Sr2CaAlO4F in Fmmm, No. 69 by DFT-r2SCAN -> bulk over shear modulus 1.57, longitudinal sound speed 6.62 km/s, transverse sound speed 3.89 km/s, mean sound speed 4.31 km/s, Debye temperature 540 K, minimum lattice thermal conductivity 1.4 W/(m K)